Q: What does r²SCAN+rVV10 give for Sc2BiSbTe6 in Cm (remark: doubtful: it includes the strain energy of another functional's geometry)?
A: The formation energy is -0.80 eV atom⁻¹.

Task: estimate the r2SCAN meta-GGA result for Ba2HfS2Se2 in I4/mmm (remark: doubtful).
Answer: hole effective mass m_h* harmonically averaged over directions 0.636 m₀

Task: estimate the HISS result for the (110) face of MgZrN2 in I41/amd (11.0 Å film).
Answer: EA 2.27 eV

Task: estimate the TASK result for a neutral B vacancy in SrRu2BGe2 in P4/mmm (24-atom cell).
Answer: density of states N(E) averaged over approximately E_F ± 0.4 eV 0.258 states/eV per atom